Calculated properties

Compound & Symmetry & Case & Method & Remark & Result \\
\hline
Ga2Co5Mn (1 0 0) surface & I4/mmm & d_slab = 6.0 Å & HSE06 & - & D(E) averaged from about 0.2 eV below to about 0.2 eV above E_F 0.230 states/eV per atom; spin polarization P close to the Fermi level 14.25 %; largest local magnetic moment (spin contribution) 4.045 μB \\
Sn3TaS2Se6 & P2/m & free-standing 2D crystal, number of layers: 2 & HSE06+D3(BJ) & - & D(E) averaged from about 0.2 eV below to about 0.2 eV above E_F 0.117 states/eV per atom \\
BaCuZn2 & R-3m & (11-20) surface, 6.4 Å film & r2SCAN+SOC & - & D(E) averaged from about 0.2 eV below to about 0.2 eV above E_F 0.682 states/eV per atom \\
Cu2Co & P2/m & - & PBEsol & - & D(E) averaged from about 0.2 eV below to about 0.2 eV above E_F 0.818 states/eV per atom; spin polarization P close to the Fermi level -59.87 %; largest local magnetic moment (spin contribution) 1.613 μB \\
SnPt2SrAs & P21/m & - & PBEsol & - & D(E) averaged from about 0.2 eV below to about 0.2 eV above E_F 0.461 states/eV per atom \\
CuNi2Mo (1 1 0) surface & P4/mmm & d_slab = 3.7 Å & LDA & - & D(E) averaged from about 0.2 eV below to about 0.2 eV above E_F 1.350 states/eV per atom \\
BiTiHf (0 1 0) surface & Pnma & d_slab = 7.6 Å & r2SCAN & - & D(E) averaged from about 0.2 eV below to about 0.2 eV above E_F 1.143 states/eV per atom \\
Mg8Bi & I4/mmm & (100) surface, 19.4 Å film & MS-PBEl & doubtful & D(E) averaged from about 0.2 eV below to about 0.2 eV above E_F 0.393 states/eV per atom \\
Mg4Au3In & R-3m & - & HISS & - & D(E) averaged from about 0.2 eV below to about 0.2 eV above E_F 0.226 states/eV per atom \\
MnFe4Al3 & P4/mmm & (110) surface, 4.0 Å film & PBEsol & - & D(E) averaged from about 0.2 eV below to about 0.2 eV above E_F 0.903 states/eV per atom; spin polarization P close to the Fermi level -27.35 %; largest local magnetic moment (spin contribution) 3.324 μB \\
Al3Ru6TaTi2 (10-10) surface & P-3m1 & d_slab = 11.1 Å & r2SCAN & - & D(E) averaged from about 0.2 eV below to about 0.2 eV above E_F 0.429 states/eV per atom \\
W5NbTa2 (1 0 0) surface & I4/mmm & d_slab = 4.5 Å & r2SCAN & - & D(E) averaged from about 0.2 eV below to about 0.2 eV above E_F 1.179 states/eV per atom \\
AlFeMnNb (1 1 0) surface & F-43m & d_slab = 4.2 Å & HISS & - & D(E) averaged from about 0.2 eV below to about 0.2 eV above E_F 0.356 states/eV per atom; spin polarization P close to the Fermi level 27.77 %; largest local magnetic moment (spin contribution) 3.843 μB \\
Pd3Ag & P63/mmc & - & HSE06 & - & D(E) averaged from about 0.2 eV below to about 0.2 eV above E_F 0.639 states/eV per atom \\
Ti3Te & - & film with its surfaces parallel to the (111) planes, slab thickness of about 7 Å & HSEsol+SOC & - & D(E) averaged from about 0.2 eV below to about 0.2 eV above E_F 1.087 states/eV per atom \\
NiFeSe4 & C2/m & - & r2SCAN & - & D(E) averaged from about 0.2 eV below to about 0.2 eV above E_F 0.520 states/eV per atom; spin polarization P close to the Fermi level -51.77 %; largest local magnetic moment (spin contribution) 1.927 μB \\